cubic F6KRb2Rh [#225], holes
functional: r²SCAN + spin-orbit coupling
remark: The holes are so heavy that they may hop rather than move in bands, which the calculation assumes
Seebeck coefficient at 600 K (doping 1e+18 per cm³): 834 μV/K
Seebeck coefficient at 600 K (doping 1e+19 per cm³): 636 μV/K
Seebeck coefficient at 600 K (doping 1e+20 per cm³): 437 μV/K
Seebeck coefficient at 600 K (doping 1e+21 per cm³): 235 μV/K

rhombohedral O8Se2SrTl2 [#166], electron carriers
functional: r²SCAN + spin-orbit coupling
Seebeck coefficient at 600 K (doping 1e+18 per cm³): -579 μV/K
Seebeck coefficient at 600 K (doping 1e+19 per cm³): -382 μV/K
Seebeck coefficient at 600 K (doping 1e+20 per cm³): -195 μV/K
Seebeck coefficient at 600 K (doping 1e+21 per cm³): -83 μV/K